Simulation summary

Q: What does a learned potential (on structures that it relaxed and DFT didn't) give for LuGaO3 in R-3 (ion: Cu, by: interstitial, directions: 1)?
A: The E_m (Cu_i, lowest-barrier path, MLIP) is 1.41 eV.

Q: What does a learned potential (on structures that it relaxed and DFT didn't) give for Mg6Ti9N16 in P2/m (ion: Cu, by: interstitial, directions: 1)?
A: The E_m (Cu_i, lowest-barrier path, MLIP) is 0.34 eV.